According to DFT-r2SCAN, a self-supporting film (orientation (101), thickness 0.36 nm) of Ru2Al3 (I4/mmm, #139) (atomic layers: 6, termination: Al on both faces, as-cut spacing to next Al layer: 0.58 Å, temperature: 300 K, transport direction: [1-1-1]) (remark: not checked against measurements; partly reconstructed from the ideal cut) has a ballistic Landauer conductance per width of 1.52 G₀/nm, a ballistic electrical conductance divided by cross-section area of 0.327 ×10¹⁵ S/m², a specific ballistic conductance (G/A) divided by its bulk value of 1.00 and a conductivity relative to bulk at the same constant relaxation time of 0.669.

At the PBEsol on rescaled r2SCAN geometries level, a self-supporting film (orientation (0001), thickness 1.28 nm) of WC (P-6m2, #187) (conduction along [11-20] at 300 K, ordered array of 6.8 fluorine adatoms per nm² on the upper face of 9 atomic layers ending in tungsten on both sides) (remark: not checked against measurements) shows a Sharvin conductance per unit width with EF shifted by -0.2 eV of 6.08 G₀/nm, a Sharvin conductance per unit width with EF shifted by -0.1 eV of 6.12 G₀/nm, a Sharvin conductance per unit width with EF shifted by +0.1 eV of 6.39 G₀/nm and a Sharvin conductance per unit width with EF shifted by +0.2 eV of 6.38 G₀/nm.